Simulation summary

Formula; Space group; System; Theory; Result; lab value
AgCuSb2Te2S2; Cmc21; -; vdW-DF3-opt2; "ρ_calc 6.05 g/cc; energy above the convex hull of competing phases 57 meV atom⁻¹"; -
BiRu2O5; No. 62; -; r2SCAN+rVV10; "ρ_calc 9.07 g/cc; energy above the convex hull of competing phases 72 meV atom⁻¹; D(EF) 0.30 per eV per atom"; -
Pt4O5; No. 84; -; r2SCAN meta-GGA; "ρ_calc 12.63 g/cc; cohesive energy per atom 4.62 eV per atom; D(EF) 0.433 per eV per atom"; -
HfRu2Te6; No. 31; -; r2SCAN+rVV10; "ρ_calc 8.36 g/cc; energy above the convex hull of competing phases 40 meV atom⁻¹; cohesive energy per atom 4.46 eV per atom; D(EF) 0.12 per eV per atom"; -
YGa3O6; No. 61; -; r2SCAN meta-GGA; "ρ_calc 5.47 g/cc; energy above the convex hull of competing phases 71 meV atom⁻¹; cohesive energy per atom 5.47 eV per atom"; -
AlSnTaO6; No. 3; -; r2SCAN+rVV10; "ρ_calc 7.35 g/cc; energy above the convex hull of competing phases 34 meV atom⁻¹; cohesive energy per atom 6.42 eV per atom"; -
AlHfO2(BO3); No. 15; -; r2SCAN meta-GGA; "ρ_calc 6.42 g/cc; energy above the convex hull of competing phases 60 meV atom⁻¹; cohesive energy per atom 7.01 eV per atom"; -
RbLiO2; No. 12; -; r2SCAN meta-GGA; "ρ_calc 3.65 g/cc; energy above the convex hull of competing phases 22 meV atom⁻¹; cohesive energy per atom 3.36 eV per atom"; -
LaCrCoSi2; No. 129; -; DFT (PBEsol); "ρ_calc 6.22 g/cc; energy above the convex hull of competing phases 101 meV atom⁻¹; D(EF) 0.55 per eV per atom"; -
CoAgAs; P21/m; -; r2SCAN+rVV10; "ρ_calc 9.16 g/cc; energy above the convex hull of competing phases 61 meV atom⁻¹; cohesive energy per atom 3.83 eV per atom; D(EF) 0.35 per eV per atom"; -
CuMnVSe4; Pm; -; r2SCAN+rVV10; "ρ_calc 5.73 g/cc; energy above the convex hull of competing phases 83 meV atom⁻¹; cohesive energy per atom 3.99 eV per atom; D(EF) 0.36 per eV per atom"; -
NiRh2Sb3; No. 187; -; r2SCAN+rVV10; "ρ_calc 8.61 g/cc; energy above the convex hull of competing phases 224 meV atom⁻¹; cohesive energy per atom 4.38 eV per atom; D(EF) 0.42 per eV per atom"; -
VP2O7; No. 4; -; r2SCAN+U; "ρ_calc 2.97 g/cc; energy above the convex hull of competing phases -10 meV atom⁻¹"; -
sulfur (S); No. 13; treated as non-magnetic; r2SCAN+rVV10; "ρ_calc 1.87 g/cc; cohesive energy per atom 3.05 eV per atom"; "S (Fddd): cohesive energy 2.86 eV per atom; S (phase not stated): density 2 g/cm³ (293 K, roll sulfur)"
SnS3; P21/m; -; r2SCAN+rVV10; "ρ_calc 2.74 g/cc; energy above the convex hull of competing phases 58 meV atom⁻¹; cohesive energy per atom 3.51 eV per atom"; -
Ge2ClF3; P213; -; r2SCAN meta-GGA; "ρ_calc 3.67 g/cc; energy above the convex hull of competing phases 36 meV atom⁻¹; cohesive energy per atom 3.78 eV per atom"; -
Ni4Si3; Pnma; -; r2SCAN meta-GGA; "ρ_calc 6.45 g/cc; energy above the convex hull of competing phases 118 meV atom⁻¹; cohesive energy per atom 5.04 eV per atom; D(EF) 0.34 per eV per atom"; -
NaTbO2; No. 166; -; r2SCAN meta-GGA; ρ_calc 6.35 g/cc; -
RbK3Si4; P-43n; -; LAK; "ρ_calc 2.05 g/cc; energy above the convex hull of competing phases -1 meV atom⁻¹"; -
MnScCrTe4; No. 74; -; r2SCAN+rVV10; "ρ_calc 5.46 g/cc; energy above the convex hull of competing phases 39 meV atom⁻¹; cohesive energy per atom 3.87 eV per atom"; -
Cu2ZrO4; I41/a; -; r2SCAN+rVV10; "ρ_calc 6.64 g/cc; energy above the convex hull of competing phases 28 meV atom⁻¹; cohesive energy per atom 5.72 eV per atom"; -
Nd2TiVO6; No. 14; -; HSE06 hybrid DFT; "ρ_calc 6.66 g/cc; energy above the convex hull of competing phases -17 meV atom⁻¹"; -
ScVO4; P21; -; r2SCAN meta-GGA; "ρ_calc 4.29 g/cc; energy above the convex hull of competing phases 169 meV atom⁻¹; cohesive energy per atom 6.31 eV per atom"; ScVO4 (I41/amd): density 3600 kg/m³
Fe11O16; No. 10; -; r2SCAN+U; "ρ_calc 4.78 g/cc; energy above the convex hull of competing phases 71 meV atom⁻¹"; -